{"formula": "monoclinic HfO2", "case": "vacancy-vacancy pair (V_Hf–V_O), on the O site with 3 Hf neighbours at a mean 2.08 Å, net spin 2 μB at charge +2 and 1 μB at charge +1", "xc": "HISS", "remark": "from an extrapolated curve; such barriers missed their lab check, and real ones can be far lower", "classical barrier to electron trapping by the defect in charge state +2, from configuration-coordinate curves [eV]": 2.21}